Calculations on gaseous Co(NH2)(chd)⁻ (quartet, anion of: amido(1,3-cyclohexadiene)cobalt) with r²SCAN-D4//ωB97X-D3(BJ) (remark: the doublet is spin-contaminated, so the true gap may differ much; a ground state's spin is unsure) yield an electronic energy difference E(doublet) − E(quartet) of -0.33 eV.
Calculations on a vacancy of O next to interstitial H in bixbyite In2O3 (space group Ia-3) (net spin 1 μB at charge +2 and 0 μB at charge +1, in a metastable form at charge +1) with DD-r²SCAN (remark: one charge is never the lowest (negative U); the pair isn't bound at some charges; the host also self-traps holes; such values missed their lab check) yield a luminescence band width at 0 K for capture of a hole by the defect with charge +1 of 0.40 eV.
With transition-state theory on rev-vdW-DF2//r²SCAN+rVV10, we obtain for the reaction N-H* + MoO2Cl2 → N-MoO2Cl* + HCl at a full inhibitor layer of trichloro(propyl)silane (bound by Si(nPr)Cl3 + H* → SiC3H7Cl2* + HCl; 2.6 per nm²) on a-Si3N4 with 4.3 NH2/nm² and 4.3 NH/nm² (1.16 nm² cell, gas at 10 Pa) (remark: not checked against measurements; from a constrained structure, not a true saddle; its edge-sharing tetrahedra may be unusually reactive; one patch of a glass that a learned potential made; the products lie above the transition state; the slab has a lower form; with estimated vibrations) a log10 of the net rate per site in s⁻¹ at 250 °C, ignoring competing reactions of -6.6, a log10 of the net rate per site in s⁻¹ at 400 °C, ignoring competing reactions of -5.2 and a log10 of the net rate per site in s⁻¹ at 550 °C, ignoring competing reactions of -4.3.
With PBEsol, we obtain for pseudomorphic Co/Ni(111) (remark: the same calculation in r2SCAN+rVV10 missed its lab check on wetting; the program warned about an electronic state) an energy per atom to add ML 3, referenced to strain-free bulk metal of 0.05 eV.
With PW6B95-D3(BJ)//ωB97X-D3(BJ), we obtain for the prereaction complex for the ligand exchange TaBr5(g) + SiH3N(CH3)2(g) → Ta(N(CH3)2)Br4(g) + SiH3Br(g) (singlet) (remark: not checked against measurements) a ΔH(298 K) relative to separated reactants of -75.1 kJ mol⁻¹.
With r²SCAN with half a core hole, we obtain for an O atom (of a hydroxyl; neighbours Ga at 1.88 Å (which has 4 O), In at 2.17 Å (5 O); H at 0.977 Å; 0.98 Å from the defect) at interstitial H (charge +1; as a hydroxyl; nearest metals Ga at 2.3 Å, Zn at 2.5 Å, In at 2.6 Å, Ga at 2.8 Å and Zn at 3.4 Å) in low-density non-crystalline InGaZnO4 (mass density 5.24 g/cm³) (1 eV broadening, energy scale calibrated to ZnO's measured peak) (remark: such values missed their lab check; a learned potential made the glass; includes a lasting rearrangement of the glass) an oxygen K-edge XAS onset (0.25 Mb cross-section threshold) of 533.73 eV, an intensity-weighted mean energy of the O K-edge absorption (528–548 eV) of 540.15 eV and an E_peak of the O K-edge absorption (single peak) of 539.4 eV.
Calculations on a near-interface Si dangling bond with two Si and one Ge back-bonds in the HfO2/SiO2/Si-strained Si0.5Ge0.5(001) stack (0.6 Å into the Si0.5Ge0.5 from interface 4, the lower (001) face of Si0.5Ge0.5 against SiO2, total charge 0, reaction: Si• + H2 → Si-H + H) with HISS (remark: one path at one site in one model; the released atom ends up bonded, not free; the same calculation in HSE06 missed its lab check) yield a relative energy of the initial state (zero: separated neutral dangling bond and H2 gas molecule) of 0.28 eV and a total-energy change from separated reactants to separated products of 1.14 eV.
Calculations on gaseous MoCl2(CO) (name: carbonyldichloromolybdenum) with ωB97M-V//ωB97X-D3(BJ) (remark: a ground state's spin is unsure) yield a positive-ion energy change on relaxing from the neutral's geometry of -0.61 eV and an energy change of the anion on relaxation from the neutral geometry of -0.28 eV.
Calculations on the reaction AlH2(EtCp)* → AlH2* + (EtCp)* on Al/Ni-terminated NiAl(110) with optB88-vdW//rev-vdW-DF2 (remark: this method puts whole depositions too far uphill) yield a surface reaction energy ΔE, each adsorbate in its own cell of 0.46 eV.
Calculations on an O atom (bonded to 3 In and 1 Zn; 3.32 Å from the defect) at an O vacancy holding one H (charge -1; as H on metal; the missing O was bonded to 2 In and 1 Zn; nearest metals In at 1.9 Å, Zn at 2.1 Å, In at 2.2 Å, In at 3.2 Å and Zn at 3.6 Å) in amorphous indium zinc oxide with an atomic In:Zn ratio of 1:1 with r2SCAN (remark: such values missed their lab check; a learned potential made the glass; the structure isn't a minimum in HSE06; it may ionize in a larger cell; metals trap two of the electrons, and in HSE06 such forms are almost never as stable as charge +1) yield a ¹⁷O NMR quadrupolar coupling parameter C_Q of -2.71 MHz and an electric field gradient asymmetry parameter of 0.52.
With ωB97M-V//PBE0-D3(BJ), we obtain for the gas-phase reaction SnH3(SiMe3) → SnH2 + SiHMe3 (remark: not checked against measurements) an enthalpy change of the reaction at 298 K of 95.0 kJ mol⁻¹, a G(products) − G(reactants) at 298 K and 1 bar of 52 kJ mol⁻¹, a G(products) − G(reactants) at 500 K and 1 bar of 21 kJ mol⁻¹ and a G(products) − G(reactants) at 700 K and 1 bar of -9 kJ mol⁻¹.
Calculations on a top Ni atom (originally bonded to 5 Cl) carrying 2 NMe3 on NiCl2(10-14) (1.44 nm² cell) with r²SCAN+rVV10 yield a QTAIM charge of the Ni atom of 1.14 e, a net Bader charge of all ligands of 0.30 e, a Δz of the Ni atom (positive outward) of 1.53 Å, a shortest bond length between the Ni atom and the surface of 2.34 Å and a number of surface atoms still bonded to the Ni atom of 3.
Calculations on the reaction Ru(PhEt)(Et-chd) → Ru(PhEt)* + Et-chd (with further changes of bonds; Ru(PhEt)(Et-chd) = (1-ethyl-1,4-cyclohexadiene)(ethylbenzene)ruthenium) on a-SiO2 with an OH site density of 4.1 sites/nm² (1.45 nm² cell) with HSE06-D3(BJ)//r²SCAN+rVV10 (remark: r2SCAN+rVV10 missed its lab check on barriers; a higher saddle may lie on the way; a lower path may exist; one patch of a glass that a learned potential made; other bonds change too; the products lie above the transition state; the slab has a lower form) yield an apparent activation energy relative to the separated reactants of 0.36 eV.
With r²SCAN+rVV10, we obtain for one Mn atom on a free-standing 1H-MoSe2 monolayer with a top-bottom Se vacancy pair at the closest possible separation (where it lands, in a periodic sheet of 79 atoms) a HOMO level, with the atom-side vacuum level as zero of -5.20 eV and an E_LUMO − E_vac (atom side) of -4.14 eV.
With RPBE on rescaled r²SCAN geometries, we obtain for a suspended (100)-oriented film, 0.95 nm in thickness, of molybdenum (space group Im-3m) (6 atomic layers, 300 K, current along [001]) (remark: not checked against measurements) a Sharvin conductance per unit width of 11.6 G₀/nm, a ballistic electrical conductance divided by cross-section area of 0.941 ×10¹⁵ S/m², a ballistic G/A as a fraction of the bulk value of 0.755 and a σ/σ_bulk (same constant τ) of 0.415.
With transition-state theory on optB88-vdW//r²SCAN+rVV10, we obtain for the reaction MeSH → SMe* + H* (by S-H scission; MeSH = methanethiol) on bare (0001) face of ruthenium (1.01 nm² cell, gas at 10 Pa) (remark: r2SCAN+rVV10 missed its lab check on sticking probabilities) a log10 of the net rate per site in s⁻¹ at 150 °C, ignoring competing reactions of 4.6, a log10 of the net rate per site in s⁻¹ at 250 °C, ignoring competing reactions of 4.5, a log10 of the net rate per site in s⁻¹ at 350 °C, ignoring competing reactions of 4.5 and a log10 of the net rate per site in s⁻¹ at 450 °C, ignoring competing reactions of 4.5.
Calculations on Cu migration by the vacancy mechanism in Ti5Si3 (space group P63/mcm) (on Ti's site, paired with a vacancy of Ti) with PBEsol on r²SCAN geometries (remark: the same calculation in r2SCAN missed its lab check) yield a Q at fixed vacancy concentration of 2.32 eV.
Calculations on an In atom (bonded to 5 O at 2.04 to 2.24 Å) in amorphous In-Ga-Zn-O (In:Ga:Zn = 2:2:1) (defect-free, quenched sample 3) with r²SCAN with semicore states (remark: such values missed their lab check, which had only other elements; a learned potential made the glass) yield a C_Q (e²qQ/h) of ¹¹⁵In of 204 MHz.
Calculations on the reaction O-H* + Ru(C6H6)(chd) → O-Ru(chd)(C6H6·H)* (Ru(C6H6)(chd) = (benzene)(1,3-cyclohexadiene)ruthenium) on Cu2O(100) surface bearing 5.6 bridging OH groups per nm², representing the native oxide of copper (1.43 nm² cell) with HSE06-D3(BJ)//r²SCAN+rVV10 (remark: not checked against measurements) yield an energy of the adsorbed products relative to the separated reactants of 0.44 eV.
Calculations on diffusion of interstitial H in divanadium nitride (space group P-31m) (no tunneling, in the fastest direction, within the (001) plane, under 1 bar of H2, as if the solution stayed dilute and no compound formed) with r²SCAN+rVV10 + harmonic transition-state theory on rescaled r²SCAN geometries and vibrations (remark: not checked against measurements; reaching this path from the most stable site may cost more) yield a log₁₀ of the permeability Φ (atoms m⁻¹ s⁻¹) at 100 °C of 10.3, a log₁₀ of the permeability Φ (atoms m⁻¹ s⁻¹) at 400 °C of 14.1 and a log₁₀ of the permeability Φ (atoms m⁻¹ s⁻¹) at 800 °C of 15.8.
Calculations on the aqueous cleavage of the P-O bond of PO(OH)2-OPO(OH)2 (a cluster model of phosphosilicate glass) by HF (3 further explicit waters, etchant at 1 mol/L, associative path) with ωB97M-V/SMD//B3LYP-D4 (remark: this method missed its lab check) yield a free energy of activation ΔG_act (25 °C, max. rise from reactants or any prior minimum) of 79.8 kJ mol⁻¹, a per-bond log10 TST rate (rate in s⁻¹) for 1 M etchant at T = 25 °C of -1.2 and an Eyring log(k2/M⁻¹ s⁻¹) per bond at 25 °C and infinite dilution of 2.2.
Calculations on the gas-phase reaction GaCp3 + H2O → GaCp2(OH) + CpH with ωB97M-V//PBE0-D3(BJ) (remark: not checked against measurements) yield an enthalpy change of the reaction at 298 K of -12.5 kJ mol⁻¹, a G(products) − G(reactants) at 298 K and 1 bar of -21 kJ mol⁻¹, a G(products) − G(reactants) at 500 K and 1 bar of -28 kJ mol⁻¹ and a G(products) − G(reactants) at 700 K and 1 bar of -35 kJ mol⁻¹.
With r²SCAN+rVV10, we obtain for the reaction GeH4(g) → GeH3* + H* (dissociative adsorption) at the two atoms of one dimer (bare Ge and bare Ge) on clean Si0.5Ge0.5(001)-2×1, strained to the lattice of Si (−2.0%) (2.36 nm² cell) (remark: this method missed its lab check on barriers; one random arrangement of the alloy) a forward reaction barrier from the adsorbed state of 0.65 eV, a TS energy vs. separated reactants of 0.28 eV, a ΔE‡_rev of 1.94 eV and an energetic span δE, max(Ej − Ei) with state j after state i of 0.65 eV.
With r2SCAN, we obtain for a N interstitial in hexagonal gallium nitride (charge 0, Cs symmetry, local vibrational mode: the 4th highest of 4, in a phonon gap) (remark: its lab check passed, but had no case like this) an isotopic shift in harmonic frequency on replacing the defect's ¹⁴N with ¹⁵N of -3.0 cm⁻¹.